First-principles data

formula & symmetry & system & functional & remark & effective formation energy at low temperature (stoichiometric crystal) [eV] \\
\hline
LuAl₃ & Pm3̄m & Alᵢ center & r2SCAN + dilute-defect thermodynamics & not checked against measurements & 2.10 \\